DFT results

The reaction H* + H* → H2(g) (recombinative desorption) at two neighbouring top atoms (C-H and C-H) on H-covered 4H-SiC(000-1) (0.98 nm² cell) was studied in RPBE//r²SCAN+rVV10 (remark: r2SCAN+rVV10 missed its lab check on barriers; a spin crossing wasn't calculated), where its activation energy barrier (Ea) equals 4.35 eV.